Within r²SCAN-D4/SMD//B3LYP-D4, neutral hydrolysis in water of the Si–C linkage in Si(OH)3–C6H5 (cluster model of a low-k film as made or after plasma exposure) (3 further explicit waters, in pure water, direct path with no adduct) (remark: this method missed its lab check) is found to have a G_rel of the reactant complex (RC) at 25 °C, with the infinitely separated reactants set to zero of 2.2 kJ/mol, a ΔG‡ (separated-reactant reference), TS with Si-O formation, Si-C cleavage, 4 H transfers, 25 °C of 142.5 kJ/mol and a relative Gibbs energy of the post-reaction complex (25 °C, separated reactants as zero) of -87.0 kJ/mol.
The (Si_{B}–O_{N}) defect complex in h-BN (at the measured lattice, charge +1, spin 1/2, about Cs symmetry, nucleus: Si with 2 N at 1.68 Å and 1 O at 1.75 Å, part of the defect and with the most spin) was studied in r²SCAN on HSE06 geometries, where its Voronoi spin population of the atom equals 0.583 electrons.
An O atom (neighbours Zn at 1.90 Å (which has 4 O), Zn at 1.94 Å (4 O), Zn at 2.06 Å (4 O), In at 2.28 Å (4 O); 3.19 Å from the defect) at an O vacancy with one H 4.7 Å away (charge 0; as H on metal; the missing O was bonded to 1 In and 2 Zn; the metals nearest to the vacant site are In at 1.6 Å, Zn at 2.2 Å, Zn at 2.4 Å, Zn at 3.1 Å and Ga at 3.4 Å) in amorphous In-Ga-Zn-O (In:Ga:Zn = 1:1:2) was studied in HSE06 on r²SCAN geometries (remark: a learned potential made the glass; it may ionize in a larger cell; this form is never the stable one in HSE06), where its s-channel spin population in the atom's projector augmented-wave sphere equals 0.008 electrons and its on-site p spin magnetisation within the PAW radius equals 0.081 electrons.
The (Ti_{Si}–P_{Si}) defect complex in beta-Si3N4 (charge +1) was studied in DFT (r2SCAN), where its Q_N (Bader, single atom at r = 1.0 Å from the defect centre) equals -2.06 e, its mean Bader charge per atom for 2 N atoms lying 2.2 Å from the defect center equals -2.24 e, its mean Bader charge per atom for 2 N atoms lying 2.4 Å from the defect center equals -2.03 e, its Q_Si (Bader, single atom at r = 2.7 Å from the defect centre) equals 3.08 e, its Q_N (Bader, single atom at r = 3.0 Å from the defect centre) equals -2.24 e and its N QTAIM charge (single atom, 3.3 Å from the defect centre, lower-valued of 2 site types there) equals -2.31 e.
Within rev-vdW-DF2 with HSE06 band edges, a Bi_{P} center in Ga3AlP4 (P-43m) (an ordered alloy, with the pure elements as reservoirs) (remark: not checked against measurements) is found to have a midgap formation energy of 1.96 eV and an equilibrium charge state for a mid-gap Fermi level of 0.00 e.
Within r²SCAN+rVV10//rev-vdW-DF2, the step OH* → H* + O* on the Si-terminated Mo3Si(110) surface with an O precoverage of 17.7 nm⁻² (1.35 nm² cell) (remark: the same calculation in rev-vdW-DF2 missed its lab check on clean surfaces' barriers; the layer has a lower arrangement that the search missed; the barrier may be too high, as the path starts above the reactants' lowest state; the surface itself rearranges; counts from the reactant's rearranged layer; the top may be too high, as its layer is in a higher form than the reactant's; may include a further rebuilding of the surface) is found to have a change in transition-state energy from the clean surface, with both energies relative to the gas of -0.46 eV.
Pd on Y's site in YAG (Y3Al5O12) (Ia-3d) was studied in r²SCAN with HSE06 band edges (remark: such peaks were too low in GaN), where its peak emission energy E_em for electron capture at charge 0 (if radiative) equals 2.43 eV.
An O atom (of a hydroxyl; neighbours Zn at 2.01 Å (which has 4 O), Zn at 2.06 Å (4 O), Zn at 2.10 Å (4 O); H at 0.968 Å; 0.97 Å from the defect) at interstitial H (charge +1; as a hydroxyl; nearest metals Zn at 2.6 Å, Zn at 2.6 Å, Zn at 2.7 Å, Zn at 3.1 Å and Ga at 3.4 Å) in amorphous Ga-Zn oxide (Ga:Zn = 1:5) (1 eV broadening, energy scale calibrated to ZnO's measured peak) was studied in LAK with a full core hole on r²SCAN geometries (remark: such values missed their lab check; a learned potential made the glass; includes a lasting rearrangement of the glass), where its photon energy at which the O K-edge absorption cross section first reaches 0.25 Mb equals 533.45 eV, its absorption-weighted mean photon energy ⟨E⟩ at the O K edge from 528 to 548 eV equals 539.46 eV, its O K-edge XAS peak position (1st of 3 peaks) equals 535.3 eV, its photon energy of O K-edge absorption peak 2 of 3 equals 539.0 eV and its energy of the 3rd of 3 peaks in the O K-edge XAS spectrum equals 544.5 eV.
Within PBEsol on HSE06 geometries, the (N_{O}–Hf_{La}) defect complex in hexagonal La2O3 (charge +1, spin 1/2, on the O site with 6 La at a mean 2.73 Å, about C1 symmetry, nucleus: La with 7 O at 2.35 to 2.85 Å, 4.83 Å from the atom with the most spin) (remark: this charge is never the stable one; the isotropic part lacks core polarization) is found to have an A_iso(¹³⁹La) of 12.1 MHz and a ¹³⁹La dipolar hyperfine term A_dip (A∥ = A_iso + 2A_dip) of 2.80 MHz.
An O atom (neighbours Ga at 1.85 Å (which has 4 O), Ga at 1.89 Å (4 O), In at 2.13 Å (5 O); 2.38 Å from the defect) at an O vacancy (charge +2; the missing O was bonded to 1 In and 2 Ga; nearest metals Ga at 1.9 Å, In at 2.2 Å, Ga at 2.3 Å, Ga at 3.2 Å and Ga at 3.3 Å) in a-InGaO (In:Ga = 1:5) was studied in LAK ΔSCF on r²SCAN geometries (remark: not checked against measurements; a learned potential made the glass; without the cell's charged background, about 0.2 eV higher per unit of positive charge), where its O 1s chemical shift in binding energy, referenced to the average of all O sites in the defect-free film equals 0.52 eV.
Within LC-ωPBE-D3(BJ)/SMD//B3LYP-D4 with no outer waters, the aqueous conversion of [Fe(C3H2O4)(OH)(H2O)2]⁻ (trigonal bipyramidal, quintet, ligand bound by 2 carboxyl O) to [Fe(C3H2O4)(OH)(H2O)3]⁻ (trigonal bipyramidal, quintet, ligand bound by 1 carboxyl O) (balanced by liquid water; ligand, in any protonation state: malonate) (remark: not checked against measurements) is found to have a standard Gibbs free energy change at 25 °C of 34.2 kJ/mol.
A neutral S atom on Ge's site in Ge(110)-Cl surface (1.36 nm² cell) was studied in rev-vdW-DF2//r²SCAN+rVV10 (remark: r2SCAN+rVV10 missed its lab check; includes the strain of a crowded layer), where its segregation energy, 6th atomic layer → first (top) atomic layer (negative = favourable) equals -0.67 eV, its ΔE_seg from layer 6 to layer 3, negative when the atom prefers layer 3 equals -0.62 eV and its segregation energy from the sixth atomic layer to the top atomic layer, with that site's Cl released to the gas as ½ Cl2 (negative if favourable) equals -0.19 eV.
The (F_{C}–Al_{Si}) defect complex in 4H-SiC (4H polytype, charge +1, spin 1/2, on the hexagonal site of Si and the quasi-cubic site of C, about Cs symmetry, nucleus: Si with 4 C at 1.87 to 1.91 Å, 2.89 Å from the atom with the most spin, mean of 2 alike) was studied in PBEsol on HSE06 geometries (remark: this charge is never the stable one), where its Voronoi spin population of the atom equals 0.016 electrons.
Within DFT (r2SCAN), interstitial O near the amorphous-SiO2-on-amorphous-InGaZnO4 interface (model 2) (5.1 Å into the amorphous SiO2 from interface 1, bonded to 2 Si at charge 0, Fermi level at the VBM of amorphous InGaZnO4, against O2 molecules) (remark: one site in one model; the defect moves or rebonds away from this site; not checked against measurements) is found to have a defect formation energy in charge state 0 of 0.92 eV.
Within r²SCAN+rVV10, Ga-substituted polar orthorhombic ZrO2 with Ga on 12.5% of cation sites and 3.12% of the O sites vacant to compensate it (clamped to the polar phase's (001) plane at +2% biaxial strain, in its own lowest orientation, one quasi-random Zr28Ga4O62 cell) (remark: not checked against measurements; the best-oriented polar phase is strongly distorted) is found to have a relative energy ΔE (vs. monoclinic film) of 15.9 meV per formula unit.
A Ga atom (neighbours O at 1.89, 1.96, 2.00 and 2.01 Å; H at 1.63 Å; nearest metal Ga at 2.96 Å; 1.63 Å from the defect) at interstitial H (charge -1; as H on metal; nearest metals Ga at 1.6 Å, Ga at 1.8 Å, Ga at 2.9 Å, Ga at 3.1 Å and In at 3.2 Å) in amorphous In-Ga oxide (In:Ga = 1:2) was studied in LAK on r²SCAN geometries (remark: such values missed their lab check; a learned potential made the glass; usually not the lowest form at this charge; includes a lasting rearrangement of the glass; the sign means little, as η is near 1), where its C_Q(⁷¹Ga) equals -11.7 MHz and its asymmetry η_Q of the quadrupole coupling tensor equals 0.93.